Computed values

| Crystal | System | Theory | Remark | Result |
|---|---|---|---|---|
| amorphous indium gallium zinc oxide with an atomic ratio of In:Ga:Zn = 2:3:1 | O atom (bonded to 1 In, 1 Ga and 1 Zn at 1.94 to 2.14 Å), no defects, quench #4 | r2SCAN with semicore states | such values missed their lab check; a learned potential made the glass | quadrupole coupling C_Q of ¹⁷O 4.54 MHz |
| amorphous In-Ga-Zn oxide (In:Ga:Zn = 1:3:6) | O atom (bonded to 1 Ga and 3 Zn at 1.87 to 2.24 Å), defect-free, quenched sample 7 | r2SCAN with semicore states | such values missed their lab check; a learned potential made the glass; the sign means little, as η is near 1 | quadrupole coupling C_Q of ¹⁷O 3.08 MHz |
| amorphous In-Ga-Zn oxide (In:Ga:Zn = 1:4:1) | O atom (bonded to 1 In and 2 Ga; 2.75 Å from the defect) at an O vacancy holding one H (charge +1; as H on metal; the missing O was bonded to 3 Ga; nearest metals Ga at 1.8 Å, Ga at 2.0 Å, Ga at 2.5 Å, Ga at 3.4 Å and In at 3.6 Å) | LAK on r2SCAN geometries | such values missed their lab check; a learned potential made the glass | quadrupole coupling C_Q of ¹⁷O 5.15 MHz |
| amorphous GaZnO_x (Ga/Zn = 1/1) | O atom (bonded to 2 Ga and 2 Zn; 3.50 Å from the defect) at an O vacancy holding two H (charge +2; as one H on metal and a hydroxyl; the missing O was bonded to 2 Ga and 1 Zn; nearest metals Ga at 1.7 Å, Ga at 1.9 Å, Zn at 2.3 Å, Zn at 2.7 Å and Ga at 3.4 Å) | HSE06 on r2SCAN geometries | such values missed their lab check; a learned potential made the glass | quadrupole coupling C_Q of ¹⁷O -3.04 MHz |
| amorphous In-Ga-Zn oxide (In:Ga:Zn = 5:1:3) | O atom (bonded to 3 In and 1 Zn; 2.76 Å from the defect) at an O vacancy with one H 2.5 Å away (charge -1; as H on metal; the missing O was bonded to 3 In and 1 Zn; the metals nearest to the vacant site are In at 1.6 Å, In at 1.8 Å, Zn at 2.7 Å, In at 2.7 Å and In at 3.3 Å) | LAK on r2SCAN geometries | such values missed their lab check; a learned potential made the glass; metals trap two of the electrons, and in HSE06 such forms are almost never as stable as charge +1 | quadrupole coupling C_Q of ¹⁷O 2.38 MHz |
| amorphous InZnO_x (In/Zn = 2/1) | O atom (bonded to 3 In and 1 Zn; to 2 In and 2 Zn without the defect; 2.67 Å from the defect) at interstitial H (charge -1; as H on metal; nearest metals Zn at 1.6 Å, Zn at 2.2 Å, Zn at 2.7 Å, In at 2.8 Å and Zn at 3.0 Å) | DFT (r2SCAN) | such values missed their lab check; a learned potential made the glass; usually not the lowest form at this charge; includes a lasting rearrangement of the glass | quadrupole coupling C_Q of ¹⁷O 2.76 MHz; field-gradient asymmetry η 0.51 |
| amorphous In-Ga oxide (In:Ga = 2:1) | O atom (bonded to 3 In and 1 Ga; 3.73 Å from the defect) at an O vacancy (charge +2; the missing O was bonded to 1 In and 2 Ga; nearest metals Ga at 2.1 Å, In at 2.2 Å, Ga at 2.6 Å, Ga at 2.8 Å and In at 3.6 Å) | HSE06 on r2SCAN geometries | such values missed their lab check; a learned potential made the glass; includes a lasting rearrangement of the glass | quadrupole coupling C_Q of ¹⁷O 2.29 MHz |
| amorphous Ga2O3 | O atom (bonded to 3 Ga at 1.86 to 1.94 Å), defect-free, quenched sample 5 | LAK on r2SCAN geometries | such values missed their lab check; a learned potential made the glass | quadrupole coupling C_Q of ¹⁷O 5.09 MHz |
| amorphous InZnO_x (In/Zn = 1/2) | O atom (bonded to 1 In and 3 Zn; 3.35 Å from the defect) at interstitial H (charge +1; as a hydroxyl; nearest metals Zn at 2.4 Å, Zn at 2.4 Å, Zn at 2.5 Å, Zn at 2.6 Å and In at 2.8 Å) | DFT (r2SCAN) | such values missed their lab check; a learned potential made the glass; the sign means little, as η is near 1 | quadrupole coupling C_Q of ¹⁷O -2.10 MHz; field-gradient asymmetry η 0.99 |
| amorphous GaZnO_x (Ga/Zn = 1/2) | O atom (bonded to 1 Ga and 2 Zn; 3.22 Å from the defect) at interstitial H (charge -1; as a hydroxyl; nearest metals Ga at 2.4 Å, Ga at 2.5 Å, Zn at 2.8 Å, Ga at 2.8 Å and Zn at 3.3 Å) | DFT (r2SCAN) | such values missed their lab check; a learned potential made the glass; it may ionize in a larger cell; metals trap two of the electrons, and in HSE06 such forms are almost never as stable as charge +1; includes a lasting rearrangement of the glass | quadrupole coupling C_Q of ¹⁷O 4.76 MHz; field-gradient asymmetry η 0.47 |
| amorphous In-Ga oxide (In:Ga = 1:5) | O atom (bonded to 3 Ga at 1.86 to 2.03 Å), defect-free, quenched sample 6 | r2SCAN with semicore states | such values missed their lab check; a learned potential made the glass | quadrupole coupling C_Q of ¹⁷O 4.12 MHz |
| amorphous InZnO_x (In/Zn = 1/5) | O atom (bonded to 4 Zn; 3.45 Å from the defect) at an O vacancy (charge +2; the missing O was bonded to 4 Zn; nearest metals Zn at 1.7 Å, Zn at 2.4 Å, Zn at 2.7 Å, Zn at 2.9 Å and In at 3.1 Å) | HSE06 on r2SCAN geometries | such values missed their lab check; a learned potential made the glass; includes a lasting rearrangement of the glass | quadrupole coupling C_Q of ¹⁷O 1.76 MHz |
| amorphous Ga-Zn oxide (Ga:Zn = 5:1) | O atom (bonded to 3 Ga; 2.63 Å from the defect) at interstitial H (charge -1; as H on metal; nearest metals Ga at 1.6 Å, Ga at 2.3 Å, Ga at 2.8 Å, Ga at 2.9 Å and Zn at 3.0 Å) | DFT (r2SCAN) | such values missed their lab check; a learned potential made the glass; usually not the lowest form at this charge | quadrupole coupling C_Q of ¹⁷O 4.52 MHz; field-gradient asymmetry η 0.45 |
| amorphous InGaO_x (In/Ga = 3/1) | O atom (bonded to 2 In and 1 Ga at 1.85 to 2.09 Å), no defects, quench #7 | r2SCAN with semicore states | such values missed their lab check; a learned potential made the glass | quadrupole coupling C_Q of ¹⁷O -3.77 MHz |
| amorphous indium gallium zinc oxide with an atomic ratio of In:Ga:Zn = 10:1:1 | O atom (neighbours Ga at 1.88 Å (which has 4 O), In at 2.10 Å (6 O), In at 2.25 Å (5 O), Zn at 2.44 Å (5 O); 3.33 Å from the defect) at an O vacancy (charge +2; the missing O was bonded to 3 In and 1 Ga; nearest metals Ga at 2.0 Å, In at 2.3 Å, In at 2.4 Å, In at 2.9 Å and In at 3.5 Å) | DFT (r2SCAN) | such values missed their lab check; a learned potential made the glass; includes a lasting rearrangement of the glass | quadrupole coupling C_Q of ¹⁷O 4.27 MHz; field-gradient asymmetry η 0.39 |
| amorphous InGaO_x (In/Ga = 1/2) | O atom (bonded to 3 Ga; to 1 In and 3 Ga without the defect; 2.57 Å from the defect) at interstitial H (charge -1; as H on metal; nearest metals Ga at 1.6 Å, In at 2.1 Å, Ga at 2.8 Å, Ga at 2.8 Å and Ga at 2.8 Å) | DFT (r2SCAN) | such values missed their lab check; a learned potential made the glass; usually not the lowest form at this charge | quadrupole coupling C_Q of ¹⁷O 4.10 MHz; field-gradient asymmetry η 0.41 |